| compound | symmetry | system | functional | remark | result |
|---|---|---|---|---|---|
| Ru (ruthenium metal) | P63/mmc, #194 | substitutional Hf on the Ru site at the maximum of the generalized stacking fault energy (GSFE) curve for 1/3[-12-10] slip on the (10-10) plane | PBEsol on r2SCAN geometries | not checked against measurements; the reference site may not be converged | ΔE_seg (site adjacent to the fault plane, nearest position, negative = segregation favored) -0.917 eV |
| SiC | P63mc | Se on Si's site at the triple Shockley stacking fault (5,3) on (0001), 4H polytype, Zhdanov numbers counted towards the Si face, charge 0 | HSE06 on r2SCAN geometries (VASP) | not checked against measurements; a lower structure may be missing | segregation energy E_seg from a cubic site in the bulk to the site nearest the stacking-fault plane (negative values indicate attraction) 0.030 eV; segregation energy at the most favorable site near the fault (relative to the bulk cubic site, negative if bound) -0.040 eV |